Calculated properties

Crystal; Symmetry; Case; observed; Functional; Remark; Result
polar o-phase (Pca21) Hf0.5Zr0.5O2 (011) film with 8 layers of metal ions and vacuum on both sides; -; polarization along the c axis, alternating Hf/Zr layers, per 37 Å² surface cell: 3 adsorbed H2O per side, 1 H⁺ moved from the positive to the negative side; -; r2SCAN on r2SCAN+rVV10 geometries; not checked against measurements; "surface formation energy (mean of both faces, relative to the crystal and free H2O at 0 K) -0.17 J m⁻²; ΔE vs. bulk m-phase (P21/c) and free H2O at 0 K 4.8 meV per cation"
6-cation-layer CeO2(100) slab (fluorite, Fm-3m) in vacuum; -; with 1 × (3 O → 2 N) substitution on each surface per 29 Å² cell; -; LDA on r2SCAN+rVV10 geometries; not checked against measurements; "surface formation energy (mean of both faces, relative to the crystal and free NH3 and H2O at 0 K) 4.47 J m⁻²; energy relative to the bulk cubic (fluorite, Fm-3m) phase and free NH3 and H2O at 0 K 1368.9 meV per cation; E_sub per 2 N replacing 3 O (bare film reference, NH3 source, H2O by-product, negative if favorable) 4.697 eV; magnitude of the vacuum potential step across the slab 0.00 eV"
a free-standing (010) film of 6 cation layers cut from antipolar orthorhombic (Pbca) ZrO2; -; indexed on a 10.1 × 5.3 × 5.1 Å cell, with 2 HF taken up on each face per 51 Å² cell; -; PBEsol on r2SCAN+rVV10 geometries; not checked against measurements; "surface formation energy (mean of both faces, relative to the crystal and free HF at 0 K) 0.11 J m⁻²; ΔE vs. bulk m-phase (P21/c) and free HF at 0 K 70.3 meV per cation; total energy of the corresponding bulk phase relative to the bulk m-phase (P21/c) 41.0 meV per cation"
Co; Fm-3m; (301) surface, unreconstructed, vicinal to (100); Co (Fm-3m): mean surface energy = 1.95 J/m² (solid-vapour, near melting point); RPBE on rescaled PBEsol geometries; not checked against measurements; surface formation energy 2.36 J m⁻²